{"compound": "Fr2ZnF5", "space_group": "P4/mmm", "system": "+2% uniaxial strain along [110], other dimensions held", "method": "DFT-r2SCAN", "remark": "doubtful: the average over energy may be far from the value at the Fermi level itself, and can even change the other way", "DOS within ~0.2 eV of EF [states/eV per atom]": 0.884}
{"compound": "CrFe4Co", "space_group": "F-43m", "method": "PBEsol+DMFT", "maximum long-time d-shell magnetic moment in the paramagnetic phase [μB]": 3.397, "largest instantaneous d-shell magnetic moment [μB]": 3.720}
{"compound": "Ag2BeI2Br2", "space_group": "No. 42", "method": "DFT-r2SCAN", "CBM effective mass [m₀]": 0.29}
{"compound": "ordered CdSe0.5Te0.5", "space_group": "No. 122", "method": "RS-DDH", "calculated minimum direct band gap [eV]": 1.410}